Within DFT-r2SCAN, a Zn atom (bonded to 3 O at 1.87 to 2.03 Å) in a-In–Ga–Zn–O with cation ratio In:Ga:Zn = 2:1:1 (defect-free, quenched sample 2) (remark: such values missed their lab check; a learned potential made the glass) is found to have a ⁶⁷Zn quadrupolar coupling constant C_Q of 47.2 MHz and an asymmetry ηQ of the quadrupole coupling tensor of 0.47.
A Zn atom (neighbours O at 1.91, 1.94 and 2.01 Å; H at 1.68 Å; nearest metal Zn at 2.91 Å; 1.68 Å from the defect) at interstitial H (charge -1; as H on metal; nearest metals Zn at 1.7 Å, In at 2.0 Å, In at 2.8 Å, In at 3.0 Å and Zn at 3.1 Å) in a-In–Ga–Zn–O with cation ratio In:Ga:Zn = 5:1:6 was studied in HSE06 on r2SCAN geometries (remark: such values missed their lab check; a learned potential made the glass; usually not the lowest form at this charge), where its ⁶⁷Zn quadrupolar coupling constant C_Q equals -18.7 MHz and its asymmetry ηQ of the quadrupole coupling tensor equals 0.39.
A Zn atom (bonded to 4 O; to 5 O without the defect; 2.35 Å from the defect) at an O vacancy holding one H (charge -1; as H on metal; the missing O was bonded to 1 In, 1 Ga and 1 Zn; nearest metals Ga at 2.0 Å, In at 2.1 Å, Zn at 2.4 Å, In at 3.2 Å and Zn at 3.5 Å) in amorphous In-Ga-Zn oxide (In:Ga:Zn = 1:1:4) was studied in LAK on r2SCAN geometries (remark: such values missed their lab check; a learned potential made the glass; it may ionize in a larger cell; metals trap two of the electrons, and in HSE06 such forms are almost never as stable as charge +1; the sign means little, as η is near 1), where its ⁶⁷Zn quadrupolar coupling constant C_Q equals 16.4 MHz.
Within LAK on r2SCAN geometries, a Zn atom (bonded to 4 O at 2.00 to 2.06 Å) in melt-quenched amorphous InGaZnO4 (quench rate 3 K/ps) (defect-free, quenched sample 4) (remark: such values missed their lab check; a learned potential made the glass) is found to have a ⁶⁷Zn quadrupolar coupling constant C_Q of 9.7 MHz.
Within LAK on r2SCAN geometries, a Zn atom (bonded to 4 O; 3.97 Å from the defect) at an O vacancy (charge +2; the missing O was bonded to 4 In; nearest metals In at 2.1 Å, In at 2.3 Å, In at 2.3 Å, In at 2.6 Å and Zn at 3.0 Å) in amorphous oxide of In and Zn in the atomic ratio 1:1 (remark: such values missed their lab check; a learned potential made the glass) is found to have a ⁶⁷Zn quadrupolar coupling constant C_Q of -7.9 MHz.
Within LAK on r2SCAN geometries, a Zn atom (bonded to 4 O at 1.91 to 2.05 Å) (the lower in coupling of 2 such) in amorphous Ga-Zn oxide (Ga:Zn = 1:5) (defect-free, quenched sample 2) (remark: such values missed their lab check; a learned potential made the glass) is found to have a ⁶⁷Zn quadrupolar coupling constant C_Q of -18.7 MHz.
A Zn atom (bonded to 4 O at 1.88 to 2.13 Å) in amorphous Ga-Zn oxide (Ga:Zn = 1:1) (defect-free, quenched sample 1) was studied in DFT-r2SCAN (remark: such values missed their lab check; a learned potential made the glass), where its ⁶⁷Zn quadrupolar coupling constant C_Q equals 25.4 MHz and its asymmetry ηQ of the quadrupole coupling tensor equals 0.72.
Within DFT-r2SCAN, a Zn atom (bonded to 5 O; 3.80 Å from the defect) at interstitial H (charge -1; as H on metal; nearest metals Zn at 1.8 Å, In at 1.8 Å, Zn at 3.0 Å, Ga at 3.0 Å and In at 3.0 Å) in amorphous In-Ga-Zn oxide (In:Ga:Zn = 2:1:2) (remark: such values missed their lab check; a learned potential made the glass; usually not the lowest form at this charge; includes a lasting rearrangement of the glass) is found to have a ⁶⁷Zn quadrupolar coupling constant C_Q of 10.3 MHz and an asymmetry ηQ of the quadrupole coupling tensor of 0.39.
Within HSE06 on r2SCAN geometries, a Zn atom (neighbours O at 1.87, 1.92, 2.00 and 2.02 Å; nearest metal Zn at 2.86 Å; 2.52 Å from the defect) at interstitial H (charge +1; as a hydroxyl; nearest metals Zn at 2.5 Å, In at 2.5 Å, Zn at 2.7 Å, In at 2.8 Å and Ga at 3.5 Å) in a-In–Ga–Zn–O with cation ratio In:Ga:Zn = 3:1:2 (remark: such values missed their lab check; a learned potential made the glass; includes a lasting rearrangement of the glass) is found to have a ⁶⁷Zn quadrupolar coupling constant C_Q of -26.2 MHz and an asymmetry ηQ of the quadrupole coupling tensor of 0.62.
A Zn atom (bonded to 4 O; 3.53 Å from the defect) at an O vacancy holding one H (charge +1; as H on metal; the missing O was bonded to 4 Zn; nearest metals Zn at 1.8 Å, Zn at 2.0 Å, Zn at 2.5 Å, Zn at 3.0 Å and Ga at 3.0 Å) in amorphous Ga-Zn oxide (Ga:Zn = 1:2) was studied in HSE06 on r2SCAN geometries (remark: such values missed their lab check; a learned potential made the glass), where its ⁶⁷Zn quadrupolar coupling constant C_Q equals 14.1 MHz.
A Zn atom (bonded to 4 O at 1.90 to 2.10 Å) in a-In–Ga–Zn–O with cation ratio In:Ga:Zn = 1:3:6 (defect-free, quenched sample 2) was studied in LAK on r2SCAN geometries (remark: such values missed their lab check; a learned potential made the glass), where its ⁶⁷Zn quadrupolar coupling constant C_Q equals 25.5 MHz.
A Zn atom (bonded to 4 O; 2.84 Å from the defect) at an O vacancy (charge +2; the missing O was bonded to 1 In and 4 Zn; nearest metals Zn at 2.0 Å, Zn at 2.0 Å, In at 2.3 Å, Zn at 2.8 Å and Zn at 2.9 Å) in amorphous oxide of In and Zn in the atomic ratio 1:3 was studied in LAK on r2SCAN geometries (remark: such values missed their lab check; a learned potential made the glass), where its ⁶⁷Zn quadrupolar coupling constant C_Q equals 24.1 MHz.
A Zn atom (bonded to 4 O; 3.45 Å from the defect) at an O vacancy holding one H (charge -1; as H on metal; the missing O was bonded to 3 Ga; nearest metals Ga at 1.4 Å, Ga at 1.6 Å, Ga at 2.2 Å, Ga at 3.4 Å and Zn at 3.4 Å) in amorphous oxide of Ga and Zn in the atomic ratio 2:1 was studied in LAK on r2SCAN geometries (remark: such values missed their lab check; a learned potential made the glass; metals trap two of the electrons, and in HSE06 such forms are almost never as stable as charge +1), where its ⁶⁷Zn quadrupolar coupling constant C_Q equals -19.2 MHz.
Within DFT-r2SCAN, a Zn atom (bonded to 4 O; 3.36 Å from the defect) at interstitial H (charge -1; as H on metal; nearest metals Zn at 1.7 Å, Zn at 2.1 Å, Ga at 2.5 Å, In at 3.2 Å and Zn at 3.4 Å) in a-In–Ga–Zn–O with cation ratio In:Ga:Zn = 1:3:2 (remark: such values missed their lab check; a learned potential made the glass; usually not the lowest form at this charge) is found to have a ⁶⁷Zn quadrupolar coupling constant C_Q of 24.5 MHz and an asymmetry ηQ of the quadrupole coupling tensor of 0.69.
A Zn atom (bonded to 4 O; 2.56 Å from the defect) at interstitial H (charge -1; as a hydroxyl; nearest metals Zn at 2.6 Å, In at 2.6 Å, Zn at 3.0 Å, In at 3.0 Å and In at 3.2 Å) in a-In–Ga–Zn–O with cation ratio In:Ga:Zn = 5:1:3 was studied in LAK on r2SCAN geometries (remark: such values missed their lab check; a learned potential made the glass; it may ionize in a larger cell; metals trap two of the electrons, and in HSE06 such forms are almost never as stable as charge +1; includes a lasting rearrangement of the glass), where its ⁶⁷Zn quadrupolar coupling constant C_Q equals -13.5 MHz.